At the DFT-r2SCAN level, interstitial Nb in ZrN (Fm-3m) (remark: not checked against measurements) shows a Nb defect formation energy (reference: elemental bulk Nb) of 10.24 eV.
According to r²SCAN+rVV10//rev-vdW-DF2, the dissociation of adsorbed Ir(CH2CHCH2)(CO)3 to adsorbed Ir(CH2CHCH2)(CO)2 and CO on the Ir(111) surface with NH preadsorbed at a coverage of 5.6 nm⁻² (surface cell area 1.61 nm²) (remark: the same calculation in rev-vdW-DF2 missed its lab check on clean surfaces' barriers; the layer has a lower arrangement that the search missed; the layer rearranges into a higher form than its reference, and a lower one may exist; the search may have missed a lower arrangement of the layer) has a saddle-point energy with respect to the gaseous reactant of -3.49 eV.
At the PBEsol + non-self-consistent spin-orbit coupling on rescaled r²SCAN geometries level, cubic osmium monosilicide (#221) (remark: not checked against measurements) shows a bulk ballistic conductance per unit area along [110] at 300 K of 0.342 ×10¹⁵ S/m².
According to DFT-r2SCAN, interstitial H at the interface between SiO2 and Si0.5Ge0.5(001) strained to the Si lattice (0.4 Å inside a-SiO2 from interface 2, Si coordination number 1 (q = +1) and 1 (q = -1)) (remark: one site in one model; one charge is only metastable; includes a wider rearrangement of the stack; its rebonding leaves an atom further out short of a bond; its depth differs with its charge; the same calculation in HSE06 missed its lab check) has a trap energy E_T − E_V for the +1/0 transition, with respect to the Si0.5Ge0.5 valence band of -0.04 eV.
According to r²SCAN+rVV10//rev-vdW-DF2, Mo(CO)6(ads) on Si-terminated t-MoSi2(112) (H precoverage = 4.8 nm⁻²) (surface cell area 1.65 nm²) (remark: the same calculation in rev-vdW-DF2 missed its lab check on clean surfaces; an adsorbed state may be short-lived; it binds differently on the clean surface) has an adsorption energy penalty vs. the clean surface (positive = weaker binding) of 0.10 eV.
At the DFT-HSE06 level, the O_P-V_Ga complex in cubic gallium monophosphide (charge 0, spin 1, about C3v symmetry, nucleus: Ga with 4 P at 2.36 to 2.37 Å, 4.6 Å from the atom with the most spin, mean of 6 alike) (remark: the isotropic part lacks core polarization) shows a principal value of A(⁶⁹Ga) closest to zero of -4.17 MHz, a gallium-69 hyperfine parameter along the principal axis of second-strongest coupling of -4.34 MHz and a ⁶⁹Ga A-tensor eigenvalue of largest magnitude of -4.61 MHz.
According to ωB97M-V/SMD//B3LYP-D4, the aqueous cleavage of the Si-O bond of Si(C2H5)(CH3)2-OSiH3 (a cluster model of a silylated oxide or low-k film) by water (helped by H3PO4) (3 further explicit waters, etchant at 1 mol/L, direct path with no adduct) (remark: this method missed its lab check) has a Δ‡G at 25 °C (greatest increase from the reactants or any preceding local minimum) of 99.0 kJ/mol, a log10 of the Eyring rate constant per bond (s⁻¹) at 25 °C and 1 M etchant of -4.5 and a log10 of the dilute-limit bimolecular TST rate constant per bond in M⁻¹ s⁻¹ at 25 °C of -4.5.
At the DFT-HSE06 level, the Ga_Sn-N_O complex in rutile tin(IV) oxide (#136) (charge -1, spin 1/2, about C2v symmetry, nucleus: O with 3 Sn at 2.05 to 2.07 Å, 3.22 Å from the atom with the most spin, mean of 2 alike) shows a smallest-magnitude principal value of the ¹⁷O hyperfine tensor of 2.07 MHz, a principal component of A(¹⁷O) with the second-largest magnitude of 2.19 MHz, a largest-magnitude principal value of the ¹⁷O hyperfine tensor of 3.03 MHz and a core contribution to the ¹⁷O Fermi contact term of -0.38 MHz.